Computed values

| Formula | Symmetry | Case | measured | Functional | Remark | Result |
|---|---|---|---|---|---|---|
| FePt₂Ni | P4/mmm, no. 123 | Al dopant on a Ni site (Al_Ni), 1 in 8 | - | DFT-r2SCAN | - | DOS near E_F (about ±0.4 eV) 0.652 states/eV per atom; DOS spin polarization near E_F -61.05 %; total spin moment per cell 39.56 μB; largest local spin magnetic moment μ_spin 3.500 μB |
| Ti₅Nb₃CN₇ | Cm, no. 8 | W dopant on a Nb site (W_Nb) (site 2 of 2), 1 in 6 | - | DFT-PBEsol | - | DOS near E_F (about ±0.4 eV) 0.404 states/eV per atom |
| HfTiGe₂O₈ | Imm2, no. 44 | neutral H in an interstitial position (Hᵢ), 24-atom cell | - | AM05 | - | theoretical widest band gap in the vicinity of the Fermi level 2.064 eV; theoretical E_LUMO − E_HOMO 0.000 eV |
| epsilon-FeSi | - | In dopant on a Si site (In_Si), 1 in 16 | - | OFR2 | doubtful: the moment doesn't fit the electron count, so bands are partly filled on this k-mesh | theoretical E_LUMO − E_HOMO 0.000 eV |
| A15 Ta₃Sn | - | - | - | DFT-PBEsol | - | DOS near E_F (about ±0.4 eV) 0.986 states/eV per atom |
| antifluorite Li₂O | - | - | band gap 8.0 eV (single crystal) | rev-vdW-DF2 | - | theoretical widest band gap in the vicinity of the Fermi level 5.022 eV; theoretical E_LUMO − E_HOMO 5.022 eV |
| 1T-NbTe₂ | - | Sn dopant on a Te site (Sn_Te), 25% Sn | - | DFT (LDA) | - | DOS near E_F (about ±0.4 eV) 0.602 states/eV per atom |
| ordered Cd₀.₂₅Hg₀.₇₅Te | Amm2, no. 38 | In dopant on a Hg site (In_Hg) (site 1 of 2), 1 in 12 | - | DFT-PBEsol | - | substitutional energy 0.2 eV |
| Mg₃TaPd₄ | P4/mmm, no. 123 | (1 1 0) surface, 8.3 Å film | - | DFT-r2SCAN | - | surface energy per unit area 1.5 J/m^2 |
| ScMo₂Al₄ | I4/mmm, no. 139 | - | - | DFT-r2SCAN | - | a-axis length 6.606 Å; c-axis lattice parameter 5.293 Å |
| AsSeCl | P2₁/m, no. 11 | 2D sheet, 1 layer | - | PBEsol+D3(BJ) | - | theoretical direct band gap 1.520 eV |
| Cs₂RbScF₆ | Fm-3m, no. 225 | - | - | DFT-PBEsol | - | cell volume per atom 20 Å3/atom |
| wurtzite-stannite Cu₂HgSiS₄ | - | Sn dopant on a Si site (Sn_Si), 1 in 4 | - | SevenNet-0 (machine-learned potential) | - | substitutional energy 0.9 eV |
| Mn₄Pt₄Ni₅ | I4/m, no. 87 | - | - | DFT-PBEsol | not the ground state | formation energy -0.1 eV per atom |
| Sc₃O | P6₃22, no. 182 | - | - | HSE03 | - | DOS near E_F (about ±0.4 eV) 0.967 states/eV per atom |
| FeCoPtNi | R3m | (11-20) surface, 6.5 Å film | - | DFT-HSE06 | doubtful: the k-mesh, or the interpolation on it, may be too coarse | E_vac − E_F 4.4 eV |
| HfZr₃Pd₄Ge₄ | Cm, no. 8 | - | - | DFT-r2SCAN | - | DOS near E_F (about ±0.4 eV) 0.252 states/eV per atom; energy of mixing ΔE_mix (reference states: ZrPdGe and HfPdGe, both in space group P63mc) -0.508 meV per atom |
| K₃BiAs₆Se₁₂ | P-3, no. 147 | neutral native K interstitial (Kᵢ), 44-atom cell, from the pure elements | - | AM05 | doubtful: it includes the strain energy of another functional's geometry | defect formation enthalpy ΔH_f -0.3 eV |
| Zr₃Ti₃NbN₇ | Cm, no. 8 | H dopant on a N site (H_N) (site 1 of 7), 1 in 21 | - | HISS | - | DOS near E_F (about ±0.4 eV) 0.302 states/eV per atom |
| In₃Sn | Pm-3m, no. 221 | - | In3Sn (I4/mmm): band gap 0 eV (a metal, no gap) | DFT-HSE06 | - | theoretical electronic band gap 0.0 eV |
| Ag₃SF₂ | Immm, no. 71 | - | - | DFT-r2SCAN | - | a-axis length 3.436 Å; cell length b 5.049 Å; c-axis lattice parameter 11.01 Å; crystallographic density D_x 6.846 g/cm3; average nearest-neighbor distance 2.382 Å; shortest interatomic distance 2.316 Å |
| La₄GeSb | P2₁/m, no. 11 | (1 0 0) surface, 12.2 Å film | - | DFT-r2SCAN | - | E_vac − E_F 2.4 eV |
| ordered AlAs₀.₆₂₅Sb₀.₃₇₅ | P1, no. 1 | Sn dopant on a Sb site (Sn_Sb) (site 3 of 3), 1 in 6 | - | DFT-HSE06 | - | theoretical E_LUMO − E_HOMO 0.000 eV |
| Ge₂Si | P-3m1, no. 164 | C dopant on a Si site (C_Si) (next to 3 Ge and 1 Si), 1 in 12 | - | DFT-r2SCAN | - | a-axis length 3.915 Å; c-axis lattice parameter 19.14 Å; average nearest-neighbor distance at the 4-coordinate dopant site 2.080 Å; relative change in volume per atom -2.882 % |